| compound | space group | case | theory | remark | result |
|---|---|---|---|---|---|
| Ba<sub>2</sub>ZnIn(110) slab | Fm-3m, No. 225 | 14.5 Å thick layer | TASK | - | density of states within about 0.2 eV of the Fermi energy 0.770 states/eV per atom |
| HfNi<sub>8</sub> | I4/mmm, No. 139 | - | PET-OMat-S (machine-learned potential) | - | K<sub>0</sub> 189 GPa |
| Ge<sub>7</sub>Si<sub>2</sub>C<sub>3</sub> | Cm, No. 8 | neutral Si vacancy (site 2 of 2), 36-atom supercell, elemental reference states | PET-OMAD-S (machine-learned potential) | - | ΔE<sub>f</sub> 1.19 eV |
| HfCuGeSi | P4/nmm, No. 129 | - | SevenNet-0 (machine-learned potential) | - | VRH shear modulus G 43.09 GPa; Hill Young's modulus E<sub>H</sub> 115.3 GPa; second-order elastic constant C<sub>11</sub> 158.9 GPa; second-order elastic constant C<sub>12</sub> 108.5 GPa; second-order elastic constant C<sub>13</sub> 93.74 GPa; second-order elastic constant C<sub>33</sub> 161.2 GPa |
| Lu3ScNi2Ga2 | I4mm | - | SevenNet-0 (machine-learned potential) | - | VRH shear modulus G 20.73 GPa; Hill Young's modulus E<sub>H</sub> 56.70 GPa; highest Gamma-point phonon wavenumber of the calculated cell 163.2 cm^-1; mixing enthalpy with respect to P4/mmm Sc<sub>2</sub>NiGa and P4/mmm Lu<sub>2</sub>NiGa 4.307 meV/atom; Poisson's ratio (Voigt–Reuss–Hill average) 0.368; longitudinal wave speed c<sub>L</sub> in a polycrystal 3.313 km s⁻¹ |
| Cu3AgP4Se4 | Pm | - | r2SCAN-L | - | calculated VBM–CBM gap 0.00 eV |
| W<sub>4</sub>Mn(100) slab | I4/m, No. 87 | 6.9 Å thick layer | SevenNet-0 (machine-learned potential) | - | surface energy per unit area 3.85 J/m² |
| Cu<sub>3</sub>SbS<sub>4</sub> | Pmn2<sub>1</sub>, No. 31 | Cr atom occupying a Sb lattice site, substituted fraction x = 1/4 | HSE06 | doubtful: it includes the strain energy of another functional's geometry | substitution energy E<sub>sub</sub> -0.32 eV |
| Mn<sub>6</sub>GeSi | Pm-3, No. 200 | - | r²SCAN | doubtful: the run may have ended in a false, metastable or unconverged electronic or spin state | unit-cell parameter a 4.536 Å; D<sub>calc</sub> 7.659 g/cc; mean nearest-neighbor separation 2.320 Å; mean separation ⟨d⟩ between silicon and its 12 closest neighbors 2.531 Å |
| BaSr4O5 | C2/m | (010) surface, 7.3 Å film | HISS | doubtful: it includes the strain energy of another functional's geometry | surface energy per unit area 1.12 J/m² |
| YPd<sub>2</sub>ZnGa<sub>2</sub>(10-10) slab | P-3m1, No. 164 | 11.0 Å thick layer | optPBE-vdW | - | work function Φ 4.58 eV |
| Mn<sub>3</sub>GeC | Pm-3m, No. 221 | Zn atom occupying a Ge lattice site, substituted fraction x = 1/7 | PBEsol | - | density of states within about 0.4 eV of the Fermi energy 0.772 states/eV per atom; spin polarisation near the Fermi level -27.32 %; net magnetic moment of the simulation cell (spin only) 21.83 μ_B; maximum site-projected spin moment 1.028 μ_B |
| YGaF<sub>6</sub> | Fm-3m, No. 225 | - | HSE06 | - | volume per atom 16.7 Å³ per atom |
| Hf<sub>6</sub>VCN<sub>6</sub> | I4/mmm, No. 139 | - | PBEsol+DMFT | - | max. long-lived d moment (PM state) 0.600 μ_B; maximum instantaneous local moment of a d shell 1.866 μ_B |
| CrClBr2 | C2/m | sheet, 1 layer | LDA | - | conduction band minimum below the vacuum level 5.02 eV |
| B2 PdCu | Pm-3m | Ga substituting for Pd, 1 in 16 | PBEsol | - | unit-cell parameter a 2.959 Å; mean distance between the dopant and its 8 nearest neighbours 2.545 Å; relative change in volume per atom -0.255 % |
| Mg<sub>2</sub>ZnO<sub>3</sub> | - | film with its surfaces parallel to the (001) planes, ≈13-Å-thick layer, film plane {100} in the underlying cubic frame, outermost Zn exchanged for Cu | r²SCAN | - | density of states within about 0.2 eV of the Fermi energy 0.359 states/eV per atom |
| Ag<sub>2</sub>Cu<sub>7</sub>(110) slab | Immm, No. 71 | 8.4 Å thick layer | GAM | - | density of states within about 0.2 eV of the Fermi energy 0.284 states/eV per atom |
| cubic BaZrO<sub>3</sub> | Pm-3m, No. 221 | Cr atom occupying a Zr lattice site, x_Cr = 12.5% | r²SCAN | doubtful: the run may have ended in a false, metastable or unconverged electronic or spin state | calculated energy gap between occupied and unoccupied states 0.000 eV |
| RuSe<sub>2</sub> | C2/m, No. 12 | nanosheet, 1L | rVV10 | - | ionization potential (IP) 5.26 eV |
| Co<sub>2</sub>NiAl(100) slab | I-4m2, No. 119 | 9.1 Å thick layer | PBEsol | - | magnetic moment per atom 0.69 μ_B/atom |
| CaYCu<sub>2</sub>Ge<sub>2</sub> | P-3m1, No. 164 | neutral Cu vacancy, calculated in a cell of 24 atoms | vdW-DF-C09 | - | density of states within about 0.4 eV of the Fermi energy 0.526 states/eV per atom |
| Pd5Ag3 | Amm2 | - | r²SCAN | - | density of states within about 0.4 eV of the Fermi energy 0.850 states/eV per atom |
| Ta<sub>3</sub>Nb<sub>2</sub>TiC<sub>6</sub> | P-1, No. 2 | neutral Ti-on-Ta antisite (site 2 of 2), 24-atom supercell, elemental reference states | OFR2 | doubtful: it includes the strain energy of another functional's geometry | ΔE<sub>f</sub> -0.76 eV |